First-principles data

Calculations on Li2Sc2PdPtAl2 (P-4m2) with r2SCAN meta-GGA yield an electronic density of states N(E_F) with SO coupling of 0.71 per eV per atom.
Calculations on MgSb₅Sc₄ (Immm) with r²SCAN+rVV10 yield an electronic density of states N(E_F) with SO coupling of 0.25 per eV per atom.
Calculations on Fe₄LaSn₆ (I-42m) with r2SCAN meta-GGA yield an electronic density of states N(E_F) with SO coupling of 0.40 per eV per atom.
Calculations on NiO₆PtTl₂ (C2/m) with r²SCAN+U yield an electronic density of states N(E_F) with SO coupling of 0.02 per eV per atom.
With r2SCAN meta-GGA, we obtain for Ca₃Ir₂Si₃ (Cmcm) an electronic density of states N(E_F) with SO coupling of 0.47 per eV per atom and a cohesion energy calculated with SO coupling of 4.89 eV/atom.
Calculations on Pd3Cu3Au2 (Pmmm) with r2SCAN meta-GGA yield an electronic density of states N(E_F) with SO coupling of 0.37 per eV per atom.
With r2SCAN meta-GGA, we obtain for AgAu₄BaSn₂ (R-3m) an electronic density of states N(E_F) with SO coupling of 0.25 per eV per atom.
With r2SCAN meta-GGA, we obtain for BiGaPd₄ (Pmna) an electronic density of states N(E_F) with SO coupling of 0.39 per eV per atom.